RuAl [Pm-3m], Os migration by the vacancy mechanism, on Al's site, paired with a vacancy of Al | DFT (r2SCAN) (remark: in the lowest pair an atom of Ru has filled the Al vacancy and left its own site empty) | net atomic charge of Os from Bader analysis, lowest-energy state: -0.27 e | μ(Os) in the lowest-energy state: 0.02 Bohr magnetons | defect-induced volume change upon relaxation, lowest-energy state: -0.9 Å3 | minimum Os-Ru distance in the ground state: 2.52 angstrom | minimum Os-Al distance in the ground state: 2.89 angstrom
Si, substitutional carbon impurity complexed with the chromium interstitial (C_Si–Crᵢ), net spin moment: 5 μB for charge +1, 4 μB for charge 0, metastable defect configuration for charge +1 | DFT (r2SCAN) (remark: the pair isn't bound at some charges; from an extrapolated curve; such values missed their lab check) | lattice relaxation energy in charge state +1, starting from the relaxed structure of charge state 0: 0.40 eV | Huang–Rhys factor on the q = +1 potential energy surface, starting from the q = 0 structure: 17